According to r2SCAN, CrMnCoGe [F-43m] has a free-carrier plasma energy without interband screening of 2.02 eV, a position of the lowest plasmon resonance of 18.04 eV, a solar-weighted absorptance of an optically thick sample of 45 %, a T_lum (film thickness 10 nm) of 15 % and a mean imaginary dielectric constant ε₂ due to interband transitions at wavelengths of 800 to 2500 nm of 27.

According to r2SCAN, EuLu2F8 [C2/m] has a formation energy of -4.32 eV atom⁻¹.